Relaxed structures from a DFT study of interstitial H near the interface of orthorhombic HfO2(100) on amorphous SiO2

They can include metastable forms and reference structures, such as a clean host or a free molecule. Learned potentials proposed many of the starting structures, and made any amorphous part.

A periodic cell (HHf100O348Si74, charge +1), relaxed in HSE06:
523
Lattice="11.312 11.2991 0 -11.2096 11.2991 0 0 0 25.829" pbc="T T T"
O -1.613 7.974 0.012
O -0.089 10.222 0.039
O -1.57 19.271 0.011
O -0.052 21.526 0.04
O -4.492 12.374 0.148
O 2.872 6.015 0.151
O -6.326 7.645 0.215
O 4.937 7.651 0.221
O 6.763 12.384 0.151
O 2.919 17.31 0.166
O 0.343 6.766 0.322
O -4.023 8.841 0.259
O 7.237 8.849 0.275
O -1.934 13.207 0.294
O 9.322 13.214 0.302
O 0.383 18.061 0.326
O -8.82 10.917 0.378
O 2.453 10.924 0.391
O -6.34 15.447 0.432
O 4.916 15.446 0.431
Hf -8.811 13.133 0.943
Hf 2.455 13.137 0.94
Hf 1.136 16.254 0.947
Hf -2.182 4.118 0.951
Hf 1.091 4.961 0.955
Hf -2.135 15.413 0.952
Hf -7.717 9.291 1.073
Hf 3.549 9.297 1.089
Hf -0.005 8.572 1.187
Hf 0.039 19.872 1.185
Hf 4.616 5.881 1.28
Hf -4.452 10.68 1.251
Hf 6.806 10.692 1.257
Hf 4.669 17.179 1.284
Hf -3.064 7.38 1.397
Hf -0.782 11.907 1.428
Hf 10.472 11.909 1.432
Hf -5.327 14.089 1.354
Hf 5.932 14.094 1.357
Hf -3.017 18.678 1.404
O -2.5 10.705 1.749
O -0.392 3.704 1.85
O 8.754 10.708 1.757
O -6.987 12.901 1.782
O 4.276 12.901 1.788
O -0.345 15.001 1.849
O -4.707 6.189 1.88
O 1.857 8.428 1.9
O -4.661 17.488 1.885
O 1.901 19.729 1.895
O 0.941 1.091 2.447
O 2.017 3.39 2.439
O -5.946 10.054 2.39
O 5.322 10.054 2.405
O 0.997 12.392 2.448
O -3.539 14.622 2.422
O 7.725 14.623 2.423
O 2.067 14.694 2.43
O -2.403 5.592 2.574
O -7.11 7.88 2.636
O -1.371 7.904 2.552
O 4.156 7.879 2.647
O -2.357 16.89 2.578
O -1.321 19.203 2.553
O 3.217 5.565 2.656
O -0.261 10.19 2.67
O -4.744 12.312 2.72
O 6.517 12.316 2.723
O 3.274 16.866 2.662
O -0.216 21.489 2.672
O 0.726 6.12 2.945
O 0.775 17.418 2.946
O -3.779 8.643 2.98
O 7.484 8.63 2.999
O -8.244 10.684 3.016
O 3.024 10.679 3.023
O -5.913 15.285 3.043
O 5.35 15.289 3.04
O -1.49 1.624 3.114
O -1.438 12.92 3.11
Hf 0.264 2.836 3.605
Hf -4.227 5.093 3.637
Hf 2.419 7.294 3.606
Hf -6.617 11.808 3.586
Hf 4.649 11.809 3.596
Hf 0.316 14.136 3.602
Hf -4.18 16.393 3.64
Hf 2.467 18.593 3.6
Hf -2.018 9.657 3.699
Hf 9.238 9.657 3.706
Hf -5.625 8.554 3.947
Hf 3.425 4.053 4.008
Hf -0.992 6.276 4.008
Hf 5.636 8.555 3.961
Hf -9.999 10.832 3.968
Hf 1.266 10.833 3.97
Hf -3.286 13.107 4.01
Hf 7.975 13.106 4.014
Hf 3.475 15.353 4.007
Hf -0.942 17.576 4.008
O -0.951 4.223 4.523
O -5.452 6.499 4.478
O 5.805 6.498 4.49
O 1.257 8.748 4.505
O -3.183 11.058 4.524
O 8.074 11.056 4.533
O -7.719 13.261 4.459
O 3.541 13.26 4.462
O -0.904 15.522 4.52
O 1.308 20.049 4.505
O 0.516 1.281 5.014
O -1.722 8.073 5.043
O -6.207 10.314 5.001
O 5.052 10.317 5.018
O 0.569 12.581 5.014
O -1.674 19.373 5.048
O 2.745 5.801 5.113
O -3.931 14.856 5.055
O 7.332 14.855 5.053
O 2.794 17.102 5.11
O 1.677 3.533 5.219
O -2.82 5.804 5.197
O -7.329 8.047 5.234
O 3.932 8.05 5.247
O -0.581 10.335 5.242
O 1.725 14.834 5.209
O -2.773 17.106 5.202
O -0.532 21.635 5.248
O -5.045 12.595 5.308
O 6.213 12.593 5.307
O 0.176 6.508 5.725
O -4.33 8.791 5.669
O 6.925 8.792 5.687
O -8.8 11.045 5.709
O 2.459 11.042 5.716
O -6.552 15.548 5.729
O 4.709 15.546 5.718
O 0.225 17.811 5.723
O -2.076 13.323 5.753
O 9.184 13.32 5.756
Hf 0.08 8.595 6.247
Hf 0.127 19.894 6.248
Hf -2.187 4.069 6.274
Hf 4.552 6.32 6.262
Hf -4.429 10.845 6.251
Hf 6.827 10.851 6.266
Hf -8.914 13.085 6.254
Hf 2.353 13.089 6.256
Hf -2.135 15.37 6.271
Hf 4.61 17.615 6.256
Hf 1.358 5.11 6.647
Hf -3.171 7.395 6.572
Hf -7.624 9.631 6.582
Hf 3.64 9.638 6.602
Hf -0.88 11.924 6.583
Hf 10.376 11.923 6.594
Hf -5.373 14.163 6.647
Hf 5.89 14.165 6.647
Hf 1.412 16.412 6.639
Hf -3.12 18.698 6.579
O -4.857 6.206 7.103
O 1.916 8.517 7.133
O -4.815 17.508 7.117
O 1.964 19.818 7.13
O -0.361 3.954 7.168
O -2.618 10.793 7.16
O 8.643 10.782 7.168
O -7.096 13.037 7.171
O 4.168 13.033 7.181
O -0.309 15.26 7.162
O 0.83 1.134 7.578
O -1.394 7.93 7.625
O -5.872 10.2 7.613
O 5.397 10.199 7.641
O 0.882 12.435 7.577
O -1.347 19.233 7.63
O 3.145 5.637 7.687
O -3.601 14.727 7.707
O 7.665 14.722 7.703
O 3.196 16.94 7.676
O -2.508 5.662 7.811
O -6.996 7.941 7.83
O 4.264 7.943 7.85
O -0.258 10.172 7.791
O -2.464 16.965 7.812
O -0.204 21.473 7.804
O 1.983 3.38 7.929
O -4.712 12.45 7.942
O 6.554 12.451 7.946
O 2.042 14.676 7.902
O 0.772 6.236 8.343
O -3.753 8.532 8.315
O 7.501 8.518 8.345
O 0.818 17.542 8.338
O -1.517 1.732 8.421
O -8.193 10.772 8.356
O 3.073 10.776 8.365
O -1.461 13.033 8.409
O -5.969 15.236 8.445
O 5.297 15.24 8.41
Hf -2.058 9.695 8.845
Hf 0.175 2.865 8.925
Hf -4.331 5.19 8.879
Hf 2.496 7.399 8.86
Hf 9.196 9.697 8.857
Hf -6.498 11.922 8.905
Hf 4.777 11.933 8.929
Hf 0.249 14.169 8.914
Hf -4.292 16.504 8.875
Hf 2.551 18.7 8.851
Hf -10.038 10.784 9.131
Hf 1.222 10.782 9.126
Hf -1.087 6.395 9.162
Hf -5.572 8.663 9.249
Hf -1.04 17.69 9.157
Hf 3.406 4.022 9.325
Hf 5.678 8.662 9.283
Hf -3.287 13.197 9.295
Hf 7.953 13.209 9.328
Hf 3.471 15.319 9.318
O 1.212 8.731 9.647
O 5.651 6.549 9.691
O -5.573 6.572 9.665
O 1.282 20.045 9.662
O -0.974 4.33 9.822
O -0.943 15.619 9.797
O -3.015 11.212 9.933
O -7.683 13.254 9.941
O 8.246 11.208 9.951
O 3.573 13.249 9.967
O 0.649 1.216 10.088
O 0.684 12.518 10.084
O -1.694 8.137 10.212
O -6.088 10.426 10.194
O 5.153 10.43 10.228
O 2.782 17.111 10.23
O -1.651 19.429 10.219
O 2.725 5.811 10.257
O -0.591 10.342 10.328
O -0.532 21.637 10.337
O -2.876 5.949 10.368
O -3.951 14.987 10.393
O 7.332 14.995 10.383
O -2.836 17.239 10.373
O -7.384 8.158 10.498
O 3.873 8.171 10.527
O 1.61 3.528 10.63
O -5.04 12.732 10.584
O 6.215 12.748 10.591
O 1.651 14.833 10.586
O -4.284 8.919 10.938
O 0.007 6.548 10.998
O 6.96 8.905 10.98
O 4.694 15.588 11.026
O 0.045 17.827 10.994
O -2.145 2.197 11.138
O 2.247 10.813 11.096
O -8.917 10.859 11.142
O -2.113 13.498 11.126
O -6.623 15.539 11.129
Hf 4.421 6.392 11.435
Hf 0.129 8.641 11.418
Hf 4.513 17.671 11.399
Hf 0.158 19.92 11.414
Hf -2.257 4.259 11.469
Hf -9.02 12.877 11.475
Hf 2.22 12.852 11.48
Hf -2.178 15.553 11.459
Hf -4.541 10.901 11.624
Hf 6.711 10.928 11.643
Hf -1.257 11.709 11.646
Hf 10.001 11.703 11.656
Hf 1.219 5.264 11.845
Hf -3.045 7.535 11.811
Hf 1.303 16.56 11.821
Hf -3.014 18.82 11.828
Hf -5.258 14.305 11.94
O -4.892 6.349 12.133
Hf 5.944 14.334 12.078
O -4.862 17.629 12.132
O 1.823 8.217 12.283
Hf -7.916 9.415 12.271
Hf 3.331 9.496 12.293
O 1.852 19.49 12.27
O -0.45 3.981 12.502
O -0.383 15.285 12.475
O 0.312 1.48 12.587
O -2.824 11.042 12.55
O 8.441 11.037 12.565
O 0.337 12.784 12.58
O 3.084 17.097 12.801
O 2.994 5.785 12.86
O -1.391 8.165 12.859
O -0.306 10.295 12.901
O 3.524 12.277 12.912
O -7.628 12.643 12.942
O -1.354 19.456 12.865
O -0.247 21.579 12.902
O -2.501 5.792 12.952
O -6.165 10.473 12.996
O -2.451 17.066 12.958
O -6.642 7.75 13.116
O 5.176 10.344 13.056
O -5.067 12.635 13.12
O 6.135 12.552 13.093
O 4.599 7.703 13.158
O 1.957 14.574 13.218
O -3.779 15.076 13.174
O 7.501 15.098 13.189
O 1.866 3.316 13.308
Si 0.255 2.857 13.401
Si 0.345 14.173 13.378
Si -5.168 7.221 13.537
O -3.991 8.271 13.505
O 4.586 14.695 13.549
Si 6.069 7.168 13.555
O 7.288 8.162 13.588
O 0.758 5.892 13.742
Si 4.837 11.803 13.748
Si -6.397 11.922 13.73
O 0.873 17.128 13.741
O -6.646 14.927 13.841
Si -0.96 9.27 13.992
Si -0.893 20.553 13.996
Si -3.465 5.146 14.11
O -8.549 9.867 14.121
Si -3.414 16.407 14.1
O 2.711 9.872 14.162
Si 2.221 6.161 14.314
H -6.143 15.592 14.346
Si 2.348 17.408 14.286
Si 3.216 14.795 14.351
Si 3.021 3.539 14.488
O -4.796 6.006 14.583
O -4.829 17.172 14.556
O -0.309 2.647 14.847
O 0.31 8.733 14.814
O -0.206 14 14.832
O 0.381 19.994 14.796
O -2.097 9.601 15.093
O 9.199 9.601 15.111
O 2.95 16.171 15.142
O 2.624 18.734 15.136
Si 1.954 20.215 15.129
O 2.758 4.924 15.24
O 2.53 7.463 15.182
Si 1.877 8.951 15.172
O -2.582 4.983 15.445
O -6.45 12.036 15.362
O 4.8 11.973 15.371
O 2.882 13.626 15.424
O -8.398 13.645 15.534
O -2.565 16.284 15.458
O 0.404 11.609 15.946
O -10.847 11.589 15.971
Si -0.281 1.744 16.189
Si -0.188 13.085 16.162
Si 4.119 13.118 16.33
O -1.792 7.357 16.41
Si -7.113 13.132 16.38
O -1.733 18.643 16.409
O -6.199 14.485 16.548
O 5.043 14.458 16.487
Si -2.098 8.943 16.591
O -9.419 9.52 16.646
O 9.484 12.836 16.594
O -1.744 12.907 16.551
Si -2.002 20.234 16.604
Si -1.894 5.774 16.692
O 1.789 9.554 16.691
Si -1.839 17.064 16.695
O -0.502 5.02 17.036
O -0.444 16.31 17.012
Si 0.538 10.483 17.128
Si 0.656 21.741 17.125
O 7.48 14.388 17.242
O 0.502 2.624 17.292
O 0.604 13.944 17.275
O -3.757 14.371 17.297
O -3.524 9.146 17.388
O 7.792 9.15 17.41
O -0.864 9.675 17.363
O -0.743 20.93 17.371
Si 6.026 14.897 17.692
O 3.695 12.685 17.837
Si -2.543 13.473 17.827
Si 8.657 13.476 17.821
Si -5.197 14.897 17.757
O -7.51 12.671 17.878
Si -0.256 3.808 18.097
O -2.69 5.575 18.064
Si -0.163 15.116 18.085
O -5.14 16.471 18.147
O 6.087 16.468 18.098
O -2.612 16.863 18.082
O -10.288 11.246 18.482
O 0.823 11.334 18.478
O -1.618 3.107 18.657
O -3.137 12.235 18.653
O 7.993 12.291 18.677
O -1.51 14.4 18.669
Si -4.231 8.909 18.858
Si 7.078 8.913 18.875
Si -3.984 5.809 18.96
O -5.661 14.058 19.048
O 5.557 14.069 18.993
Si -3.888 17.114 19
O 5.463 9.045 19.151
O -5.841 9.062 19.16
O 0.629 4.296 19.327
O -4.007 7.376 19.255
O 7.32 7.384 19.286
Si -6.954 13.145 19.348
Si 4.266 13.156 19.3
O 0.716 15.634 19.304
O 1.255 6.862 19.649
O 1.297 18.203 19.672
O -3.502 9.928 19.876
O 7.788 9.949 19.892
O 10.049 11.302 19.901
Si 8.469 11.406 19.937
Si 0.381 22.236 19.931
O 0.57 9.341 19.993
Si 0.317 10.916 19.954
Si -2.798 11.37 19.968
O -1.231 11.204 20.137
O -6.48 11.847 20.147
O 4.743 11.855 20.104
O 0.546 20.659 20.108
Si 1.133 5.408 20.349
O 3.306 13.964 20.344
Si 1.205 16.734 20.346
O -3.84 5.059 20.375
O -8.215 8.729 20.389
O 3.081 8.671 20.366
O -7.923 13.957 20.374
O -3.76 16.362 20.415
Si 1.541 8.199 20.52
Si -6.609 8.781 20.583
Si 4.682 8.77 20.569
Si 1.567 19.527 20.566
O 2.602 5.079 20.895
O 2.68 16.405 20.879
O 1.07 11.717 21.116
O -10.262 11.774 21.121
O -3.294 12.2 21.234
O 5.114 15.622 21.195
O -6.152 15.678 21.193
O -6.107 7.428 21.32
O 5.203 7.434 21.325
O 8.096 12.19 21.272
Si 3.552 3.906 21.411
Si 3.593 15.198 21.391
O 0.166 5.509 21.646
O 0.236 16.799 21.646
O -6.23 9.901 21.696
O 5.037 9.914 21.662
Si -6.538 11.472 21.724
Si 4.737 11.486 21.682
Si -4.65 15.923 21.687
Si 6.614 15.909 21.663
O 1.043 7.932 22.043
O 1.115 19.215 22.092
O 7.283 14.564 22.229
O -7.977 11.741 22.338
O -4.029 14.559 22.258
O 3.328 11.767 22.359
Si -4.004 12.966 22.423
Si 7.308 12.972 22.404
Si -9.546 11.973 22.537
Si 1.751 11.952 22.542
O 5.822 12.356 22.498
O -5.487 12.35 22.577
O -4.785 5.766 22.796
Si 0.441 6.62 22.798
O -4.725 17.072 22.828
Si 0.496 17.895 22.815
Si -5.817 7.015 22.861
Si 5.461 7.03 22.872
O 3.358 3.671 23.006
O 3.379 14.969 22.986
O 1.375 2.146 23.142
O 1.422 13.419 23.141
O 4.079 6.711 23.629
O -10.044 10.891 23.646
O 4.125 17.983 23.634
O -0.911 6.761 23.663
O -5.1 8.209 23.718
O 6.171 8.228 23.728
O 1.258 10.869 23.653
O -0.865 18.042 23.664
O 1.609 6.235 23.827
O -3.124 12.709 23.761
O 8.14 12.718 23.772
O 1.654 17.496 23.851
Si 2.502 2.849 24.113
Si 2.543 14.144 24.104
Si 2.815 6.964 24.64
Si 2.863 18.244 24.644
O -7.907 13.036 24.943
O 3.359 13.047 24.941
O 2.694 19.769 25.148
Si -1.113 6.43 25.25
O 2.647 8.484 25.158
Si -5.395 8.674 25.216
Si 5.869 8.683 25.228
Si -10.123 11.069 25.231
Si 1.155 11.062 25.234
Si -3.301 13.219 25.256
Si 7.956 13.229 25.262
Si -1.071 17.725 25.253
O 1.873 3.573 25.482
O -0.622 4.786 25.51
O 1.913 14.87 25.471
O -0.58 16.08 25.509
O -6.062 10.096 25.609
O 5.2 10.105 25.621
O -3.796 14.714 25.62
O 7.464 14.725 25.624
O 0.581 1.233 25.759
O -2.657 5.887 25.803
O 0.64 12.525 25.755
O -2.614 17.183 25.81
